- La4V3O12(PO4) (P1), interstitial H: derived from HSE06, and from the study of a defect (r2SCAN, against HSE06's band edges) defect formation energy of hydrogen in the +1 charge state at the hydrogen donor transition level 1.38 eV
- tetragonal Hf3 O16 Si4 Ti1 (P4̄m2), interstitial hydrogen atom: derived from HSE06, and from the study of a defect (r2SCAN, against HSE06's band edges, with one trapped carrier's self-interaction removed), and from the study of a defect (r2SCAN, against HSE06's band edges) defect formation energy of hydrogen in the +1 charge state at the hydrogen donor transition level 1.15 eV
- palmierite-type Ba₃V₂O₈, interstitial hydrogen atom: derived from HSE06, and from the study of a defect (r2SCAN, against HSE06's band edges) defect formation energy of hydrogen in the +1 charge state at the hydrogen donor transition level 1.81 eV
- monoclinic O7 Si1 Ta2 (C2/c), interstitial hydrogen atom: derived from HSE06, and from the study of a defect (r2SCAN, against HSE06's band edges) defect formation energy of hydrogen in the +1 charge state at the hydrogen donor transition level 1.89 eV
- triclinic thulium beryllium oxide Tm₂Be₂O₅ (P1̄), interstitial hydrogen atom: derived from HSE06, and from the study of a defect (r2SCAN, against HSE06's band edges) (remark: 4f levels left out) defect formation energy of hydrogen in the +1 charge state at the hydrogen donor transition level 1.36 eV
- monoclinic calcium tantalum oxide Ca₂Ta₂O₇ (P2₁), interstitial hydrogen atom: derived from HSE06, and from the study of a defect (r2SCAN, against HSE06's band edges) defect formation energy of hydrogen in the +1 charge state at the hydrogen donor transition level 1.68 eV
- benitoite-type BaTiSi₃O₉, interstitial hydrogen atom: derived from HSE06, and from the study of a defect (r2SCAN, against HSE06's band edges, with one trapped carrier's self-interaction removed), and from the study of a defect (r2SCAN, against HSE06's band edges) defect formation energy of hydrogen in the +1 charge state at the hydrogen donor transition level 1.57 eV
- scheelite HfGeO₄, interstitial hydrogen atom: derived from HSE06, and from the study of a defect (r2SCAN, against HSE06's band edges) defect formation energy of hydrogen in the +1 charge state at the hydrogen donor transition level 2.70 eV
- GaHf2TaO8 (Imm2), interstitial H: derived from HSE06, and from the study of a defect (r2SCAN, against HSE06's band edges) defect formation energy of hydrogen in the +1 charge state at the hydrogen donor transition level 1.92 eV
- TiSi5O12 (P2), interstitial H: derived from HSE06, and from the study of a defect (r2SCAN, against HSE06's band edges) defect formation energy of hydrogen in the +1 charge state at the hydrogen donor transition level 2.37 eV
- orthorhombic strontium bismuth vanadium oxide Sr₂BiVO₆ (Cmc2₁), interstitial hydrogen atom: derived from HSE06, and from the study of a defect (r2SCAN, against HSE06's band edges) defect formation energy of hydrogen in the +1 charge state at the hydrogen donor transition level 1.75 eV
- Pr3ErO6 (R-3), interstitial H: derived from HSE06, and from the study of a defect (r2SCAN, against HSE06's band edges) (remark: 4f levels left out) defect formation energy of hydrogen in the +1 charge state at the hydrogen donor transition level 1.51 eV
- monoclinic barium titanium oxide Ba₂TiO₄ (P2₁/c), interstitial hydrogen atom: derived from HSE06, and from the study of a defect (r2SCAN, against HSE06's band edges) defect formation energy of hydrogen in the +1 charge state at the hydrogen donor transition level 1.65 eV
- LaVO4 (I41/a), interstitial H: derived from HSE06, and from the study of a defect (r2SCAN, against HSE06's band edges) defect formation energy of hydrogen in the +1 charge state at the hydrogen donor transition level 1.38 eV
- trigonal Ge1 O4 Si1 (P3₁21), interstitial hydrogen atom: derived from HSE06, and from the study of a defect (r2SCAN, against HSE06's band edges) defect formation energy of hydrogen in the +1 charge state at the hydrogen donor transition level 2.37 eV
- SrTi3O7 (P21/m), interstitial H: derived from HSE06, and from the study of a defect (r2SCAN, against HSE06's band edges, with one trapped carrier's self-interaction removed), and from the study of a defect (r2SCAN, against HSE06's band edges) defect formation energy of hydrogen in the +1 charge state at the hydrogen donor transition level 1.53 eV